DFT results

With r2SCAN+rVV10, we obtain for the ligand transfer O* + COF2 → O-COF* + F*, which hands F to a top Hf atom (originally bonded to 5 O) on bare a-HfO2 (simulation cell with a 1.19 nm² cross-section parallel to the surface) (remark: not checked against measurements; one patch of a glass that a learned potential made) an adsorption energy of the unreacted molecule (negative = exothermic) of -2.22 eV, a ΔE_rxn (separated reactants → product) of -3.31 eV and an energy change of reaction from isolated reactants to product, best site found of -3.46 eV. With RPBE ΔSCF on r2SCAN+rVV10 geometries, we obtain for a C atom (bonded to 3 H and C; one of 3 alike) of intact adsorbed tBuCOOH on O-precovered Ru(0001) (0.25 ML, hcp sites, 2×2) (coverage = 0.99/nm2) (remark: not checked against measurements; the hole is probably overscreened in this small cell; a charge-transfer final state, so the main line may lie higher) a core-level C 1s binding-energy shift (relative to C bonded to 3 H and C in gaseous tBuCOOH, after adding the adsorbate-free surface's work function) of 0.13 eV. Calculations on Mn_Zn in wurtzite zinc oxide (charge +1, spin 2, about Cs symmetry, nucleus: Zn with 4 O at 1.95 to 2.00 Å, 3.28 Å from the atom with the most spin) with PBEsol on HSE06 geometries yield a ⁶⁷Zn electric quadrupole coupling e²qQ/h of 10.9 MHz and an atomic spin population (Voronoi partitioning) of 0.008 electrons. Calculations on the gas-phase ion-pair dissociation e⁻ + PtBr2 → PtBr⁺ + Br⁻ + e⁻ with PBE0-D3(BJ)//ωB97X-D3(BJ) (remark: not checked against measurements) yield a minimum energy thermochemically required for the reaction at 0 K of 9.17 eV. Calculations on the gas-phase dissociative ionization e⁻ + PH2(OSiMe3) → PH2 + OSiMe3⁺ (rearranged) + 2 e⁻ with B2GP-PLYP-D3(BJ)//ωB97X-D3(BJ) (remark: not checked against measurements) yield a minimum energy thermochemically required for the reaction at 0 K of 9.87 eV. Calculations on TaCl5 adspecies on the Si termination of TaSi2(10-12) with detailed balance with unit sticking on rev-vdW-DF2 (remark: this method missed its lab check on binding energies) yield a desorption rate constant at 200 °C, log10(k/s⁻¹) of -0.1, a desorption rate constant at 300 °C, log10(k/s⁻¹) of 3.1 and a desorption rate constant at 400 °C, log10(k/s⁻¹) of 5.3. Calculations on the reaction SiHCH2CHCH2* → SiCH2CHCH2* + H* on Si-terminated CoSi2(111) with harmonic transition-state theory on optB88-vdW//rev-vdW-DF2 (remark: the same calculation in rev-vdW-DF2 missed its lab check on barriers) yield a log₁₀ of the forward rate constant kf (s⁻¹) at 200 °C of 4.8, a log₁₀ of the forward rate constant kf (s⁻¹) at 300 °C of 6.4, a log₁₀ of the forward rate constant kf (s⁻¹) at 400 °C of 7.6 and a base-10 logarithm of the per-site reverse rate constant in s⁻¹ at 300 °C and unit coverages of 4.5. Calculations on a nearest-neighbor C_Si–As_Si pair in diamond cubic silicon (most stable configuration of each charge state) with DFT-HSE06 yield a ΔEf (q = -1, EF = E_VBM) at a hydrostatic volume change ΔV/V0 = -1.5% of -157 meV, a ΔEf (q = -1, EF = E_VBM) at a hydrostatic volume change ΔV/V0 = +1.5% of 147 meV, a change in defect formation energy at -2% biaxial strain in the (001) plane, most favorable orientation, charge state -1, Fermi level at the VBM of -395 meV, a change in defect formation energy at +2% biaxial strain in the (001) plane, most favorable orientation, charge state -1, Fermi level at the VBM of 47 meV, a ΔE_form (-1% strain, uniaxial stress ∥ [110], q = -1, EF at VBM, most stable orientation) of -210 meV and a ΔE_form (+1% strain, uniaxial stress ∥ [110], q = -1, EF at VBM, most stable orientation) of -60 meV. Calculations on GaAs (F-43m) with 6.25% of the Ga atoms replaced by Cd (1.4×10²¹ cm⁻³) (neutral dopants in a periodic supercell, undoped r2SCAN lattice parameters, without SOC) with LAK on r2SCAN geometries (remark: not checked against measurements) yield a v_doped/v_undoped (band velocity at the Fermi surface, supercell folding corrected) of 0.95, a Bloch character of the unfolded band at the Fermi energy of 75 %, a Cd-derived fraction of the band at the Fermi level EF of 6.4 % and a band weight on replaced host atom (undoped, at FS) of 1.8 %. With r2SCAN+rVV10, we obtain for Cl on Se's site beside Cl on Se's site in the same plane in free-standing monolayer 2H-WSe2 (remark: such values missed their lab check) a (0/−) thermodynamic transition level above the valence band edge of 1.63 eV, a (0/−) thermodynamic transition level below the conduction band edge of 0.08 eV and an ε(0/-1) − E_vac of -3.72 eV. Calculations on the reactant complex of the gas-phase reaction MoOCl4 + Si(OCH3)(OSiH3)3 → MoO(OSi(OSiH3)3)Cl3 + CH3Cl (singlet; second reactant: a molecular model of a methoxy group; surface modeled: silica) with PW6B95-D3(BJ)//ωB97X-D3(BJ) (remark: not checked against measurements) yield a relative enthalpy at 298 K (vs. separated reactants) of -68.6 kJ mol⁻¹. Calculations on the surface reaction CHCHCC(C)O_ads → CCHCC(C)O_ads + H_ads on single-crystal Ir(211) with r2SCAN+rVV10//rev-vdW-DF2 (remark: not checked against measurements) yield a reaction energy with each species adsorbed separately of -0.16 eV. Calculations on (Al,Sc):ZrO2, tetragonal P42/nmc, 3.12% Al plus 3.12% Sc cation-site substitution with compensating vacancies on 1.56% of O sites (zero external stress, random alloy modelled by one Zr30AlScO63 SQS) with DFT (LDA) (remark: the same calculation in r2SCAN+rVV10 missed its lab check) yield an energy difference from the polar Pca2_1 phase, E − E(Pca2_1) of -15.6 meV per formula unit. Calculations on S_Si in zinc-blende SiGe (ordered alloy phase, net charge +2) with DFT-r2SCAN (remark: such values missed their lab check; one k-point can split like atoms by about 0.3 eV; the frozen core may make Si's shifts 10 to 20% too large) yield an average change in silicon 2p binding energy from its perfect-crystal value for 9 atoms 3.9 Å from the defect center (initial-state approximation) of 0.54 eV and an average change in silicon 2p binding energy from its perfect-crystal value for 3 atoms 4.0 Å from the defect center (initial-state approximation) of 0.55 eV. With PBE0-D3(BJ), we obtain for the gas-phase reaction WCl5(SMe2) → WCl5 + Me2S a reactant W-S distance to the leaving group of 2.607 Å, a Σ(Wiberg-Mayer bond orders) to the leaving ligand of 0.43, a relaxed force constant of the dissociating bond of 81 N/m, an atoms-in-molecules (AIM) charge on the leaving ligand in the reactant of 0.20 e and an electronic dissociation energy to unrelaxed fragments of 161 kJ mol⁻¹. With DFT-r2SCAN, we obtain for the Σ13 (31-40)[0001] symmetric tilt grain boundary in hcp Hf (remark: this method missed its lab check; may depend on the cell's size) a specific grain boundary energy of 0.779 J/m² and an interface excess volume per area of 0.12 Å.